Calculated properties

monoclinic CoAcCsO4 (P21/m, No. 11) by r2SCAN+U => Ac 5f orbital occupancy per atom 0.4, occupied Ac 5f band center relative to the valence band maximum -1.92 eV, O 2p orbital occupancy per atom 4.9, occupied O 2p band center relative to the valence band maximum -1.83 eV
Y5Co19 (R-3m) by DFT (r2SCAN) => Y 4d orbital occupancy per atom 2.4, normalized first moment of the occupied Y 4d projected density of states about E_F -2.65 eV, Co 3d orbital occupancy per atom 7.8, normalized first moment of the occupied Co 3d projected density of states about E_F -2.74 eV
RbScGeTe3 (P21/m) by r2SCAN+rVV10 => Rb 4p orbital occupancy per atom 6.0, occupied Rb 4p band center relative to the valence band maximum -11.62 eV, Sc 3d orbital occupancy per atom 1.7, occupied Sc 3d band center relative to the valence band maximum -2.13 eV, Ge 4s orbital occupancy per atom 1.7, occupied Ge 4s band center relative to the valence band maximum -7.73 eV
triclinic C10H8N2S (P-1, No. 2) by r2SCAN+rVV10 => S 3p orbital occupancy per atom 3.9, occupied S 3p band center relative to the valence band maximum -2.93 eV
orthorhombic V2Ti2GaS8 (Imm2, No. 44) by DFT (r2SCAN) => Ga 4s orbital occupancy per atom 1.0, normalized first moment of the occupied Ga 4s projected density of states about E_F -8.65 eV, Ga 4p orbital occupancy per atom 1.6, Ti 3d orbital occupancy per atom 2.6, normalized first moment of the occupied Ti 3d projected density of states about E_F -3.29 eV, V 3d orbital occupancy per atom 3.7
AgAu7In2Sn2 (I4/mmm) by DFT (r2SCAN) => Ag 4d orbital occupancy per atom 9.9, normalized first moment of the occupied Ag 4d projected density of states about E_F -4.51 eV, Au 5d orbital occupancy per atom 9.7, normalized first moment of the occupied Au 5d projected density of states about E_F -4.73 eV, In 5s orbital occupancy per atom 1.5, normalized first moment of the occupied In 5s projected density of states about E_F -5.13 eV
triclinic MoZnLa2O6 (P-1, No. 2) by r2SCAN+U => La 5d orbital occupancy per atom 1.2, occupied La 5d band center relative to the valence band maximum -4.02 eV, La 4f orbital occupancy per atom 0.2, occupied La 4f band center relative to the valence band maximum -3.10 eV, Zn 3d orbital occupancy per atom 9.9, occupied Zn 3d band center relative to the valence band maximum -5.49 eV
Y3NiGa3Ge2 (P-62m) by DFT (r2SCAN) => Y 4d orbital occupancy per atom 2.2, normalized first moment of the occupied Y 4d projected density of states about E_F -2.79 eV, Ni 3d orbital occupancy per atom 8.8, normalized first moment of the occupied Ni 3d projected density of states about E_F -2.25 eV, Ga 4s orbital occupancy per atom 1.1, normalized first moment of the occupied Ga 4s projected density of states about E_F -6.88 eV